First-principles data

| formula | space group | functional | remark | result |
|---|---|---|---|---|
| Pd2AuF11 | Ibam | r2SCAN+rVV10 | elastically unstable | stiffness coefficient c11 74.7 GPa; stiffness coefficient c12 17.7 GPa; stiffness coefficient c13 32.4 GPa; stiffness coefficient c22 19.3 GPa; stiffness coefficient c23 3.4 GPa; stiffness coefficient c33 53.0 GPa |
| C22H27CoO6Ti | P1, #1 | r2SCAN+rVV10 | - | stiffness coefficient c24 3.8 GPa; stiffness coefficient c25 0.2 GPa; stiffness coefficient c26 0.9 GPa; stiffness coefficient c34 -1.4 GPa; stiffness coefficient c35 -2.7 GPa; stiffness coefficient c36 -0.1 GPa |
| V5Al4 | I4/mmm, #139 | r2SCAN | - | stiffness coefficient c11 204 GPa; stiffness coefficient c12 77.1 GPa; stiffness coefficient c13 105 GPa; stiffness coefficient c33 181 GPa; stiffness coefficient c44 135 GPa; stiffness coefficient c66 83.8 GPa |
| columbite NiNb2O6 | - | r2SCAN+U | - | stiffness coefficient c11 246 GPa; stiffness coefficient c12 127 GPa; stiffness coefficient c13 133 GPa; stiffness coefficient c22 240 GPa; stiffness coefficient c23 104 GPa; stiffness coefficient c33 290 GPa |